Relaxed structures from a DFT study of Al on Ga's site next to B on Ga's site in GaN (P63mc)

They can include metastable forms, forms that only their symmetry keeps from distorting, and reference structures, such as a clean host or a free molecule. Many lattices were held, and may come from another functional. Learned potentials proposed many of the starting structures, and made any amorphous part.

A supercell with the defect (1 Al, 1 B, 76 Ga and 78 N atoms, charge +1, net moment 1 μB), relaxed in HSE06:
156
Lattice="11.1438 -2.7574 5.1846 -1.592 -8.2721 10.3692 6.3679 -5.5148 -10.3692" pbc="T T T"
N 7.956 -6.446 -8.427
Ga 6.362 -7.363 -7.785
N 12.735 -7.351 -5.825
N 6.375 -7.346 -5.818
N 9.544 -7.343 -5.819
N 4.789 -4.595 -5.818
Ga 6.373 -9.188 -5.187
Ga 9.545 -9.183 -5.184
Ga 4.772 -6.437 -5.19
Ga 7.959 -6.408 -5.232
Ga 11.146 -6.435 -5.192
N 12.73 -9.187 -3.228
N 15.916 -9.193 -3.229
N 6.398 -9.127 -3.23
N 9.527 -9.123 -3.227
N 4.782 -6.431 -3.236
N 11.142 -6.433 -3.239
N 7.962 -6.122 -3.206
N 6.641 -3.834 -3.205
N 3.264 -3.69 -3.224
B 7.962 -4.596 -3.103
Ga 4.795 -10.08 -2.599
Ga 7.965 -10.097 -2.595
Ga 11.126 -10.084 -2.595
Ga 14.322 -10.114 -2.595
Ga 12.734 -7.352 -2.588
Ga 15.918 -7.352 -2.601
Ga 6.394 -7.269 -2.597
Ga 9.531 -7.267 -2.596
Ga 4.869 -4.619 -2.586
N 6.37 -12.869 -0.642
N 4.777 -10.1 -0.645
N 7.962 -10.107 -0.642
N 11.141 -10.105 -0.641
N 14.328 -10.111 -0.64
N 3.195 -7.343 -0.636
N 6.381 -7.341 -0.648
N 9.545 -7.337 -0.646
N 12.74 -7.347 -0.632
N 4.828 -4.57 -0.63
N 11.127 -4.592 -0.646
N 3.19 -1.842 -0.641
N 7.923 -4.57 -0.331
Ga 7.968 -11.95 -0.017
Ga 14.326 -11.951 -0.001
Ga 4.776 -11.942 -0.015
Ga 11.145 -11.947 -0.004
Ga 3.182 -9.186 -0.002
Ga 6.368 -9.19 -0.009
Ga 9.552 -9.188 -0.006
Ga 12.736 -9.191 0
Ga 7.961 -6.472 0.036
Ga 4.785 -6.424 0.004
Ga 11.148 -6.432 0.006
Ga 14.339 -6.434 0.003
Ga 3.194 -3.679 -0.006
Al 6.318 -3.647 0.038
Ga 1.595 -0.925 -0.011
N 4.768 -11.945 1.939
N 7.965 -11.946 1.938
N 6.36 -3.672 1.931
N 9.553 -14.707 1.951
N 11.145 -11.947 1.953
N 14.333 -11.943 1.953
N 3.161 -9.195 1.956
N 6.361 -9.189 1.951
N 9.552 -9.188 1.951
N 12.744 -9.19 1.954
N 1.575 -6.446 1.956
N 4.773 -6.435 1.957
N 7.968 -6.441 1.982
N 11.169 -6.436 1.958
N 3.181 -3.682 1.952
N 9.569 -3.668 1.981
Ga 6.366 -12.869 2.534
Ga 9.552 -12.866 2.583
Ga 12.739 -12.863 2.592
Ga 4.764 -10.111 2.583
Ga 7.957 -10.109 2.582
Ga 11.147 -10.107 2.59
Ga 14.333 -10.108 2.594
Ga 3.175 -7.357 2.594
Ga 6.363 -7.356 2.602
Ga 9.572 -7.357 2.606
Ga 12.775 -7.355 2.591
Ga 1.587 -4.605 2.592
Ga 4.772 -4.596 2.598
Ga 7.958 -4.588 2.594
Ga 11.161 -4.599 2.604
Ga 3.183 -1.841 2.583
Ga 6.371 -1.835 2.593
N 14.327 -15.621 4.549
N 6.367 -12.868 4.478
N 12.73 -12.862 4.549
N 1.588 -10.113 4.545
N 4.778 -10.124 4.55
N 11.143 -10.11 4.546
N 12.749 -7.354 4.545
N 1.594 -4.597 4.548
N 7.957 -4.593 4.547
N 9.538 -12.865 4.55
N 7.953 -10.121 4.551
N 3.186 -7.361 4.551
N 6.365 -7.354 4.553
N 9.556 -7.362 4.557
N 4.771 -4.589 4.551
N 11.145 -4.602 4.552
Ga 4.799 -11.964 5.139
Ga 7.935 -11.963 5.137
Ga 12.735 -14.702 5.185
Ga 11.134 -11.947 5.185
Ga 3.186 -9.202 5.184
Ga 6.364 -9.19 5.182
Ga 9.548 -9.203 5.188
Ga 12.737 -9.193 5.185
Ga 1.594 -6.437 5.184
Ga 4.772 -6.43 5.187
Ga 7.961 -6.434 5.184
Ga 11.15 -6.442 5.188
Ga 6.367 -3.675 5.188
Ga 9.552 -3.676 5.183
N 12.729 -14.706 7.14
N 11.07 -11.962 7.143
N 3.234 -9.246 7.143
N 6.361 -9.192 7.135
N 9.503 -9.249 7.144
N 11.13 -6.454 7.144
N 1.608 -6.435 7.14
N 4.769 -6.418 7.14
N 7.955 -6.44 7.138
N 7.689 -12.104 7.165
Ga 9.465 -12.892 7.773
Ga 12.701 -12.869 7.774
Ga 4.839 -10.176 7.784
Ga 7.894 -10.169 7.774
Ga 1.615 -10.121 7.776
Ga 11.123 -10.123 7.78
Ga 0.009 -7.352 7.771
Ga 3.201 -7.376 7.771
Ga 9.533 -7.381 7.775
Ga 6.36 -7.347 7.777
N 4.779 -10.165 9.739
N 7.958 -10.119 9.722
N 11.143 -10.113 9.732
N 3.192 -7.364 9.724
N 6.365 -7.363 9.731
N 9.554 -7.352 9.731
Ga 11.144 -11.951 10.364
Ga 7.996 -11.923 10.404
Ga 3.19 -9.198 10.361
Ga 6.364 -9.2 10.371
Ga 9.554 -9.187 10.364
N 11.161 -11.956 12.32
N 6.372 -9.19 12.323
N 9.566 -9.173 12.32
Ga 7.971 -10.092 12.969
